First-principles data

DFT-HSE06 predicts that F on O's site in amorphous In-Ga-Zn oxide (In:Ga:Zn = 10:1:1) (at an O site originally bonded to Ga at 1.86 Å, In at 2.18 Å, In at 2.24 Å, In at 2.28 Å, Fermi level at the conduction band minimum, against ½F2 and ½O2) (remark: a learned potential made the glass; not checked against measurements; one site in one model; includes a lasting rearrangement of the glass) has a formation energy in charge state +1 of -1.16 eV.
rev-vdW-DF2 gives *CHCHCHCHC → *CCHCHCHC + *H over Rh(111) a r(C···H) of the scissile bond in the transition structure of 1.50 Å, a transition-state imaginary-mode wavenumber with immobile slab atoms, sign dropped of 704 cm-1, a Bader charge on the adsorbate in the transition state (net) of -0.53 e and a ZPE correction to E$_a$,fwd of -0.13 eV.
DFT-r2SCAN gives the Zr$_{\mathrm{Ge}}$ defect in hexagonal GeO$_2$ a Zr–O nearest-neighbour bond length for charge +2 of 1.89 Å, a Zr dopant offset from the lattice site at q = +2 of 1.41 Å, a Zr–O nearest-neighbour bond length for charge +1 of 1.91 Å, a Zr dopant offset from the lattice site at q = +1 of 0.79 Å, a Zr–O nearest-neighbour bond length for charge 0 of 1.96 Å and a Zr dopant offset from the lattice site at q = 0 of 0.12 Å.
RPBE predicts that hcp ruthenium(0001) / CsCl-structured OsSi(110) (listed from the bottom up, matched at 15:8 surface cells, strained by up to 1.2%, close-packed rows parallel) (remark: the same calculation in r2SCAN missed its lab check; an idealized interface) has a work of adhesion between lower Ru and upper OsSi of 3.59 J m⁻².
scalar-relativistic Hartree-Fock predicts that the argon–osmium neutral-atom pair in isolation (lowest electronic state found, classical scattering by the repulsive part of the potential, by centre-of-mass energy) (remark: not checked against measurements) has a MTCS at 100 eV of 4.31 Å², a MTCS at 300 eV of 2.65 Å², a MTCS at 1000 eV of 1.44 Å² and a MTCS at 3000 eV of 0.741 Å².
transition-state theory on rev-vdW-DF2//r2SCAN+rVV10 gives the reaction N-H* + MoCl5 → N-MoCl4* + HCl at a full inhibitor layer of acetic acid (bound by AcOH + NH2* → C2H3O2* + NH3; 4.3 per nm²), less one molecule per cell, on amorphous Si3N4 with 4.3 NH2 and 4.3 NH per nm² (1.16 nm² cell, gas at 10 Pa) (remark: not checked against measurements; a higher saddle may lie on the way; from a constrained structure, not a true saddle; its edge-sharing tetrahedra may be unusually reactive; one patch of a glass that a learned potential made; the slab has a lower form; with estimated vibrations) an Arrhenius parameter E$_a$ for the rate constant from the adsorbed state at 400 °C of 0.56 eV, a log10 of the first-order rate constant for reaction of the adsorbed species, in s⁻¹, at 400 °C of 9.0 and a log10 of the reactive sticking probability at 400 °C of -1.8.
DD-RSH-CAM gives the Gd$_{\mathrm{Zr}}$ defect in tetragonal ZrSiO$_4$ (space group I4$_1$/amd) (remark: a lower state may be missing; a charge may not be stable; the carriers may be the host's own; this method missed its lab check; 4f levels left out) a charge-state transition level (+/0) referenced to the VBM of 1.33 eV and a charge-state transition level (+/0) under the CBM of 6.65 eV.
transition-state theory on r2SCAN+rVV10 gives the reaction Hf(OtBu)4 → C16H35HfO4* + H* (by C-H scission; Hf(OtBu)4 = tetrakis(tert-butoxo)hafnium) at a full inhibitor layer of aniline (bound by aniline → C6H6N* + ½ H2; 5.4 per nm²) on bare Cu(111) (1.48 nm² cell, gas at 10 Pa) (remark: not checked against measurements; a surface atom is drawn up, over an unknown barrier; from a constrained structure, not a true saddle; with estimated vibrations) a log10 of the frequency factor for reaction of the adsorbed molecule in s⁻¹ at 250 °C of 11.6 and a log10 of the first-order rate constant for reaction of the adsorbed species, in s⁻¹, at 250 °C of -21.6.